Calculated properties

- Pt4 cluster on freestanding monolayer MoS2 with one in 16 top S atoms missing, most stable configuration found, no reaction with the surface: PBEsol (remark: the same calculation in r2SCAN+rVV10 missed its lab check; the program warned about an electronic state) binding energy per atom relative to free atoms (positive = bound) 5.10 eV